Within PBEsol on HSE06 geometries, a defect pair of a substitutional boron impurity and a substitutional gallium impurity in elemental silicon (Si) (charge -1, spin 1/2, about C3v symmetry, nucleus: Si with 4 Si at 2.36 to 2.37 Å, 6.08 Å from the atom with the most spin, mean of 3 alike) (remark: probably depends on the cell's size; the isotropic part lacks core polarization) is found to have an isotropic HFCC of ²⁹Si of -4.12 MHz and a ²⁹Si anisotropic hyperfine parameter b (with A∥ = a + 2b) of -2.72 MHz.